Simulation summary

HSE06 (partly with r²SCAN force constants) + T-matrix and Boltzmann transport run on diamond cubic elemental silicon, chromium at a substitutional site, defect conc. 1E20/cm³, zero charge, 2 unpaired e⁻ (remark: the same calculation in r2SCAN missed its lab check; leaves out scattering by the defect's spin or reorientation; from a small supercell, whose images affect the defect strongly) finished: average phonon-defect scattering rate at 1 THz due to the mass difference only = 0.020 ns⁻¹, average phonon-defect scattering rate at 1.5 THz due to the mass difference only = 0.11 ns⁻¹, average phonon-defect scattering rate at 2 THz due to the mass difference only = 0.43 ns⁻¹, average phonon-defect scattering rate at 3 THz due to the mass difference only = 5.3 ns⁻¹, average phonon-defect scattering rate at 4 THz due to the mass difference only = 31 ns⁻¹, average phonon-defect scattering rate at 6 THz due to the mass difference only = 20 ns⁻¹
optB88-vdW//rev-vdW-DF2 run on the reaction Si2H6* → SiH3SiH2* + H* on Mo(110) precovered with 4.5 N(CH3)2 per nm², 1.12 nm² cell (remark: not checked against measurements; it may split as it lands; the layer rearranges into a higher form than its reference, and a lower one may exist; an adsorbed state may be short-lived) finished: surface reaction energy ΔE, each adsorbate in its own cell = -1.56 eV
DFT-PBEsol run on polar orthorhombic (Pca21) Hf0.5Zr0.5O2 with Ca on 3.12% of the cation sites, compensating vacancies on 1.56% of the O sites and uncompensated vacancies on 3.12% of the O sites, stress-free, one quasi-random Zr16Hf15CaO61 cell, single domain, axis 1 the long one and 3 along the polarization as counted from fluorite (remark: not checked against measurements) finished: elastic constant C44 = 78 GPa, elastic constant C55 = 78 GPa, elastic constant C66 = 110 GPa
HSE06 on r²SCAN geometries run on amorphous GaZnO_x (Ga/Zn = 1/2), Ga atom (neighbours O at 1.82, 1.83, 1.87 and 1.91 Å; nearest metal Zn at 3.02 Å; 5.03 Å from the defect) at an O vacancy (charge +1; the missing O was bonded to 1 Ga and 2 Zn; nearest metals Ga at 1.7 Å, Zn at 1.9 Å, Zn at 2.3 Å, Ga at 3.0 Å and Ga at 3.5 Å) (remark: not checked against measurements; a learned potential made the glass; this method's Ga and In couplings were 30 to 70% too small in two measured radicals; the isotropic part lacks core polarization; this form is never the stable one in HSE06) finished: A_iso(⁶⁹Ga) = 37.5 MHz, gallium-69 principal hyperfine value of least magnitude = 35.8 MHz, intermediate-magnitude ⁶⁹Ga A-tensor principal component = 35.9 MHz, largest-magnitude principal value of the ⁶⁹Ga hyperfine tensor = 40.8 MHz
ωB97X-D3(BJ) run on the transition state of the gas-phase ligand exchange HfF4 + SiH2Cl2 → HfClF3 + SiH2ClF, singlet path finished: length of the forming Si–F bond = 1.80 angstrom, Mayer bond order of the developing silicon–fluorine bond = 0.61
r²SCAN on r²SCAN+rVV10 geometries run on bare anatase TiO2(101), Cl atom (in Cl2Hf; bonded to Hf, and to Ti of the surface) of the adsorbed product of the step HfCl3* → HfCl2* + Cl* (earlier: HfCl4 dissociates at its bond to Cl), coverage 0.86 per nm² (remark: the product may have lower forms) finished: ground-state Bader charge of Cl = -0.63 e, QTAIM charge of Cl in the presence of the core hole, including the hole's charge = 0.06 e, gain in QTAIM electron population of the adsorbate due to the core hole (exaggerates the charge transfer) = 0.28
transition-state theory on HSE06-D3(BJ)//r²SCAN+rVV10 run on a-Al2O3 (7.2 OH/nm²), reaction B2H6 → B2H6* (in which its B-H bond parts), 1.11 nm² supercell, gas pressure 10 Pa (remark: r2SCAN+rVV10 missed its lab check on sticking probabilities; includes a surface proton's move; one patch of a glass that a learned potential made; the slab has a lower form; with estimated vibrations) finished: activation energy of the reaction from the adsorbed state, from the local Arrhenius slope at 250 °C = 0.45 eV, log10 of the forward rate constant from the adsorbed state (s⁻¹) at 250 °C = 7.6, log₁₀ of the forward reaction rate per surface site (s⁻¹) at 250 °C, back reaction ignored = 1.5
r²SCAN ΔSCF on r²SCAN+rVV10 geometries run on surface-hydroxylated m-HfO2(-111) (2.3 OH_t and 2.3 OH_br per nm²), C atom (bonded to H and 2 N; C-N 1.33 Å) of intact adsorbed 1,2,4-triazole, at a coverage of 0.76/nm² (remark: its lab check passed, but had no case like this) finished: C 1s binding energy (referenced to the vacuum level of the adsorbate-free surface, calibrated to one measured line) = 292.09 eV
PBEsol ΔSCF on r²SCAN+rVV10 geometries run on Ru(0001)-(2×2) with 0.25 ML of O in hcp sites, C atom (bonded to 3 H and C; 4.5 Å above the adsorbate-free surface's top heavy atom) of intact adsorbed acetylacetone (enol), at a coverage of 0.99/nm² (remark: its lab check passed, but had no case like this; the hole is probably overscreened in this small cell; a charge-transfer final state, so the main line may lie higher) finished: binding energy of the C 1s photoemission line (zero at the Fermi level, calibrated using one measured line) = 285.88 eV
transition-state theory on RPBE//r²SCAN+rVV10 run on H-covered Si(001)-2×1, strained by −1.5% in its plane, reaction Sn (second layer) + Si (top layer) → Sn (top layer) + Si (second layer) (direct exchange between the top two layers; the two bonded atoms swap places directly, with no adatom or vacancy to help), 2.29 nm² cell (remark: not checked against measurements) finished: log₁₀ of the first-order rate constant for barrier crossing at 400 °C, in s⁻¹ = -4.7, log₁₀ of the first-order rate constant for barrier crossing at 600 °C, in s⁻¹ = -0.4, log₁₀ of the first-order rate constant for barrier crossing at 800 °C, in s⁻¹ = 2.3, log₁₀ of the first-order rate constant for barrier crossing at 1000 °C, in s⁻¹ = 4.1
RPBE ΔSCF on r²SCAN+rVV10 geometries run on bare (010) surface of NiSi (space group Pnma, b < a and b < c), surface Si atom (bonded to 4 Ni and Si, and to O of the adsorbate; 0.1 Å above the adsorbate-free surface's top heavy atom) beside intact adsorbed COS, at a coverage of 0.89/nm² (remark: its lab check passed, but had no case like this; the thin slab distorts; the surface is metastable, as it has a lower form) finished: binding energy of the Si 2p3/2 photoemission line (zero at the Fermi level, calibrated using one measured line) = 99.99 eV, Si 2p3/2 binding energy shift relative to the substrate peak = 0.32 eV
LAK on r²SCAN geometries run on non-crystalline In–Ga–Zn oxide with [In]:[Ga]:[Zn] = 2:3:1, O atom (bonded to 1 In and 2 Ga; 3.42 Å from the defect) at interstitial H (charge +1; as a hydroxyl; nearest metals Ga at 2.4 Å, In at 2.6 Å, In at 2.9 Å, Zn at 3.0 Å and Ga at 3.1 Å) (remark: such values missed their lab check; a learned potential made the glass; includes a lasting rearrangement of the glass) finished: ¹⁷O QCC (C_Q) = 6.10 MHz
scalar-relativistic MP2 run on Co–Rb pair (neutral atoms, isolated), lowest electronic state found, relative to the separated-atom limit (remark: not checked against measurements) finished: interaction energy at a separation of 0.8 Å = 298.1 eV, interaction energy at a separation of 0.9 Å = 172.0 eV, interaction energy at a separation of 1 Å = 102.4 eV, interaction energy at a separation of 1.1 Å = 61.90 eV, interaction energy at a separation of 1.2 Å = 37.19 eV, interaction energy at a separation of 2 Å = 0.285 eV
r²SCAN+rVV10 run on Pca2_1 Hf0.5Zr0.5O2:Si with 3.12% Si on the cation sublattice and 1.56% uncompensated O vacancies on the O sublattice, 0 GPa, one Zr16Hf15SiO63 quasirandom supercell, spatially uniform +P to −P switching, tetragonal pathway (remark: not checked against measurements) finished: activation barrier for ferroelectric switching = 39.0 meV per formula unit, energy difference between the reversed and initial states at fixed dopant positions = 13.7 meV per formula unit, spontaneous polarisation along c, taken as half the switched charge = 49.5 μC/cm2
transition-state theory on optB88-vdW//r²SCAN+rVV10 run on a-InGaZnO4 (6.9 OH/nm²), reaction Mo(CO)6 → Mo(CO)5* + CO, 1.16 nm² supercell, gas pressure 10 Pa (remark: r2SCAN+rVV10 missed its lab check on sticking probabilities; one patch of a glass that a learned potential made; the slab has a lower form) finished: activation energy of the reaction from the adsorbed state, from the local Arrhenius slope at 250 °C = 1.12 eV, log10 of the forward rate constant from the adsorbed state (s⁻¹) at 250 °C = 2.1, decadic logarithm of the reverse reaction rate constant, k in s⁻¹, at 250 °C = 7.7, log10 of the reaction probability per impingement at T = 250 °C = -7.2
ωB97M-V//ωB97X-D3(BJ) run on gas-phase dissociative electron attachment e⁻ + Mo(NtBu)2(NMe2)2 → Mo(NtBu)2(NMe2)⁻ + NMe2 (remark: not checked against measurements) finished: thermochemical threshold at 0 K = 1.86 eV
DFT-PBEsol run on polar orthorhombic (Pca21) ZrO2 with Si on 6.25% of the cation sites, (001) film at -1% biaxial strain, one quasi-random Zr30Si2O64 cell, uniform polarization reversal with the polar and spacer layers swapping roles (remark: the same calculation in r2SCAN+rVV10 missed its lab check; real films switch at far lower fields) finished: theoretical intrinsic coercivity from the steepest slope of the polarization-reversal path, forward = 7.2 MV/cm, ideal coercive field from the steepest point of the switching energy profile, backward = 7.9 MV/cm
ωB97M-V//ωB97X-D3(BJ) run on gaseous Ti(NMe2)(OH)3, name: (dimethylamido)trihydroxotitanium finished: ΔE_relax (cation, neutral geometry → cation geometry) = -0.86 eV
LAK on r²SCAN geometries run on amorphous GaZnO_x (Ga/Zn = 2/1), O atom (bonded to 2 Ga and 1 Zn; 2.60 Å from the defect) at an O vacancy holding one H (charge -1; as H on metal; the missing O was bonded to 3 Ga; nearest metals Ga at 1.9 Å, Ga at 1.9 Å, Ga at 2.3 Å, Zn at 3.2 Å and Ga at 3.3 Å) (remark: such values missed their lab check; a learned potential made the glass; metals trap two of the electrons, and in HSE06 such forms are almost never as stable as charge +1) finished: ¹⁷O QCC (C_Q) = 4.91 MHz
DFT-r2SCAN run on non-crystalline In–Ga–Zn oxide with [In]:[Ga]:[Zn] = 4:1:1, O atom (bonded to 4 In; 3.74 Å from the defect) at interstitial H (charge -1; as H on metal; nearest metals In at 1.9 Å, In at 2.0 Å, Ga at 2.8 Å, In at 3.0 Å and In at 3.1 Å) (remark: not checked against measurements; a learned potential made the glass; usually not the lowest form at this charge; without the cell's charged background, about 0.2 eV higher per unit of positive charge; with the core hole its sign may differ) finished: O 1s XPS binding energy shift (initial-state approximation) referenced to the mean of all O sites in the defect-free film = -0.17 eV, ΔEB(O 1s, initial state) with respect to the same site in the defect-free cell = -0.08 eV
DFT-r2SCAN run on amorphous In-Ga-Zn oxide (In:Ga:Zn = 1:2:1), O atom (neighbours Zn at 1.99 Å (which has 5 O), In at 2.07 Å (5 O), In at 2.10 Å (6 O); 3.23 Å from the defect) at an O vacancy (charge +1; the missing O was bonded to 1 In and 2 Ga; nearest metals Ga at 1.7 Å, In at 2.0 Å, Ga at 2.4 Å, Zn at 2.7 Å and Ga at 3.6 Å) (remark: a learned potential made the glass; this form is never the stable one in HSE06) finished: s-orbital spin population in the atom's PAW sphere = 0.003 electrons, p spin population ρp inside the atom's PAW sphere = 0.044 electrons
DFT-HSE06 run on c-diindium trioxide, oxygen interstitial, q = -1, S = 1/2, approximately C1 symmetry (remark: this charge is never the stable one) finished: total net spin on indium atoms = -0.02 electrons, total net spin on oxygen atoms = 1.02 electrons
harmonic transition-state theory on rev-vdW-DF2 run on reaction Sc(Me-amd)* → Sc* + Me-amd* on Al/Sc-terminated Al3Sc(111), Me-amd: N,N'-dimethylacetamidinate (remark: this method missed its lab check on barriers) finished: log10 kf(200 °C) in s⁻¹ = -6.9, log10 kf(300 °C) in s⁻¹ = -3.7, log10 kf(400 °C) in s⁻¹ = -1.4, log10 of the backward rate constant in site⁻¹ s⁻¹ at 300 °C and unit coverages = 6.8
LAK on r²SCAN geometries run on non-crystalline In–Ga–Zn oxide with [In]:[Ga]:[Zn] = 1:3:2, Zn atom (bonded to 5 O; to 4 O without the defect; 3.33 Å from the defect) at an O vacancy (charge 0; the missing O was bonded to 3 Ga; nearest metals Ga at 1.4 Å, Ga at 1.6 Å, Ga at 3.3 Å, Zn at 3.3 Å and Zn at 3.3 Å) (remark: such values missed their lab check; a learned potential made the glass) finished: nuclear quadrupole coupling constant C_Q of ⁶⁷Zn = 28.6 MHz